DFT results

GGA-PBEsol run on BaCaTiNbO6 in Pmmm (remark: doubtful: the cell and its end members may not have kept one structure) finished: mixing energy relative to Ba2TiNbO6 and Ca2TiNbO6 in the P4/mmm structure = 6.455 meV atom⁻¹